Q: What does GGA-PBEsol give for MgIrGe [#62]?
A: The atomic volume is 16.2 A^3/atom.